DFT results

| Crystal | Space group | Theory | Remark | Energy of mixing ΔE_mix (reference states: ZnO and MgO, both in space group F-43m) [meV/atom] |
|---|---|---|---|---|
| tetragonal Mg1 O2 Zn1 | P-4m2 | DFT (LDA) | doubtful: it includes the strain energy of another functional's geometry | -13.60 |